Computed values

| compound | symmetry | case | theory | remark | polycrystalline transverse sound velocity [km s⁻¹] | Debye temperature Θ_D from the average sound velocity [K] |
|---|---|---|---|---|---|---|
| ZrTiNi4Si4 | Cmmm, #65 | - | MACE-MPA-0 (machine-learned potential) | - | 3.732 | 521.5 |
| Sr2Ru4Si3Ge | Amm2, #38 | - | PET-OMat-S (machine-learned potential) | - | 2.994 | 369.2 |
| InGa3S4Te2 | P1, #1 | - | PET-OMat-S (machine-learned potential) | - | 1.977 | 213.9 |
| NaScSTe | Cc, #9 | - | PBEsol | doubtful: it relaxed to a cell whose proportions differ from the given one's by over 8% | 2.232 | 252.5 |
| Mg2SrWO6 | C2/m, #12 | - | PBEsol | - | 3.222 | 453.4 |
| Y2AlGaO4S2 | I4mm | - | BEEF-vdW | - | 3.726 | 495.4 |
| Mn3Ni2 | P4/mmm | - | PBEsol | doubtful | 2.749 | 406.2 |
| Na2ScSbTe4 | P2/m, #10 | - | PBEsol | - | 1.947 | 208.3 |
| Cs2Na3LiP2 | Pm, #6 | - | PBEsol | - | 1.558 | 168.3 |
| Cd3In2GaSb3S3 | Cm, #8 | - | PBEsol | - | 1.957 | 213.2 |
| magnesium sulphide (MgS) | P63mc, #186 | input structure in space group P63mc | PBEsol | - | 2.953 | 350.4 |
| SrAu2Ga | R-3m, #166 | - | PBEsol | - | 1.566 | 183.4 |